Q: What does HISS give for a substitutional antimony impurity at the hafnium site in hafnium(IV) silicate (I4_1/amd) (total spin moment of 0 μB in the +1 charge state and 1 μB in the 0 charge state) (remark: one charge is never the lowest (negative U))?
A: The configuration-coordinate difference ΔQ between the q = +1 and q = 0 equilibrium geometries is 1.87 amu^½ Å and the maximum ionic displacement between the +1 and 0 charge states is 0.12 Å.

Task: estimate the HSE06 hybrid DFT result for Ag on C's site in C (Fd-3m) (charge +2, spin 1/2, about C3v symmetry, nucleus: C with 4 C at 1.52 to 1.55 Å, 2.25 Å from the atom with the most spin, mean of 3 alike).
Answer: ¹³C Fermi contact term a 35.7 MHz, dipolar ¹³C hyperfine coupling constant T (A∥ = a_iso + 2T) 5.38 MHz, Voronoi atomic spin population ρ 0.041 electrons, local s-channel spin population (PAW-sphere projection) 0.005 electrons and p contribution to the site's PAW-sphere spin magnetisation 0.025 electrons

Q: What does RPBE//r²SCAN+rVV10 give for the etch step (*C)3Si• + ClF3(g) → (*C)3SiF + ClF2(g) (the dangling bond taking F from ClF3) on 4H-SiC(0001), with one H on each top Si atom (0.98 nm² cell) (remark: not checked against measurements; a state is metallic, and so sensitive to the k-mesh; a structure isn't fully relaxed; on the hexagonally stacked one of this polytype's two terraces)?
A: The desorption energy of the gas-phase product is 0.13 eV.

Q: What does RPBE//rev-vdW-DF2 give for H2 adsorbed on O-precovered (14.8 nm⁻²) Si-terminated Mo3Si(110) (periodic surface cell of 1.35 square nanometres) (remark: the same calculation in rev-vdW-DF2 missed its lab check on clean surfaces; the surface itself rearranges; the layer rearranges into a lower form than its reference)?
A: The energy of adsorption (negative = exothermic) is 0.01 eV.

Task: estimate the PBEsol on r²SCAN+rVV10 geometries result for silicon substituting for gallium at the 180-degree domain wall on (11-20) in wurtzite GaN (armchair inversion domain wall, charge state q = +1, areal defect density 1/(114 Å²), flat-wall motion) (remark: not checked against measurements).
Answer: energy barrier for moving the defect-free domain wall over the same wall area 2.176 eV

Q: What does binary-encounter-Bethe (BEB) theory on Hartree-Fock orbitals with an ωB97M-V threshold give for gaseous Ru(CO)(tBu-dad) (name: carbonyl(1,4-di-tert-butyl-1,4-diazabutadiene)ruthenium) (remark: not checked against measurements; a ground state's spin is unsure)?
A: The peak electron-impact total ionization cross section (TICS) is 37.2 Å² and the position of the maximum in the electron ionisation cross-section is 78 eV.

Task: estimate the r²SCAN ΔSCF on r²SCAN+rVV10 geometries result for a Zn atom (in C2H5Zn; bonded to C, and to 2 O of the surface) of reacted ZnEt2 (split into C2H5Zn (on O) and C2H5 (on Zn)) on hydroxylated wurtzite ZnO(0001) surface with 5.6 OH per nm² in bridge sites (coverage 0.92 × 10¹⁴ cm⁻²) (remark: not checked against measurements; the slab has an unscreened polarization field; other products may be lower).
Answer: core-level Zn 2p3/2 binding-energy shift relative to Zn bonded to 2 C in gaseous ZnEt2 -3.61 eV, initial-state part of the Zn 2p3/2 shift (relative to Zn bonded to 2 C in gaseous ZnEt2) -2.69 eV and final-state (screening) part of the Zn 2p3/2 shift (relative to Zn bonded to 2 C in gaseous ZnEt2) -0.92 eV

Task: estimate the rev-vdW-DF2 result for the band of the wag of CH2 bonded to C and O (mixed with the umbrella of CH3 bonded to C; 3 modes per cell) at the reacting site after the step O-H* + Hf(OEt)4 → O-Hf(OEt)3* + EtOH on α-cristobalite SiO2(101) surface with 4.9 single silanol groups per nm² (slab model with a cell area of 1.6 nm²) (remark: such values missed their lab check in r2SCAN+rVV10; the product may have lower forms).
Answer: ω_harm (intensity-weighted mean) 1357 cm-1

Task: estimate the PBEsol ΔSCF on HSE06 geometries result for a Si atom (bonded to 3 Si at 2.35 to 2.50 Å; 2.0 Å from the defect's centre; 7.6 Å into the Si0.75Ge0.25 from the other interface) at a Si vacancy (charge -1; spin moment 1 μB; 7.6 Å into the Si0.75Ge0.25 from the interface) in a stack of coherently strained Si0.75Ge0.25 on (001) silicon (remark: atoms' shifts narrowly missed their lab check; one small model of the interface; the mean of any spin-split line; includes a move of the unpaired electrons, which photoemission may not show; the frozen core made Si's shifts 12% too large in test molecules).
Answer: Si 2p CLS vs. the mean BE in the defect-free Si0.75Ge0.25 interior -0.31 eV

Task: estimate the RPBE on r²SCAN geometries result for cadmium diffusion via vacancies in niobium subnitride (P-31m) (substitutional on the Nb site, paired with V_Nb) (remark: not checked against measurements; activation energies built on it missed their lab check).
Answer: migration energy in the (001) plane 3.26 eV, upper bound on the migration barrier for three-dimensional diffusion 3.67 eV and energy of the highest solute–vacancy exchange transition state above the lowest-energy solute–vacancy pair 0.84 eV

Q: What does ωB97M-V//ωB97X-D3(BJ) (ωB97X-V for some structures) give for the gas-phase oxidative addition Ru(PhEt) + PH3 → RuH(PhEt)(PH2) (PhEt: ethylbenzene) (remark: this method missed its lab check on transition metals' reaction enthalpies)?
A: The enthalpy of reaction at 298 K is -205.6 kJ mol⁻¹, the ΔG_rxn (100 °C, 1 bar) is -142.8 kJ mol⁻¹, the ΔG_rxn (200 °C, 1 bar) is -125.7 kJ mol⁻¹, the ΔG_rxn (300 °C, 1 bar) is -108.7 kJ mol⁻¹ and the ΔG_rxn (400 °C, 1 bar) is -91.9 kJ mol⁻¹.

Task: estimate the r²SCAN+rVV10 result for rocksalt-structured ZnO with substitutional La (12.5% of cation sites) and charge-compensating cation vacancies (6.25% of cation sites) (fully relaxed, single Zn39La6O48 SQS) (remark: this method missed its lab check).
Answer: energy relative to the wurtzite phase 122.4 meV per formula unit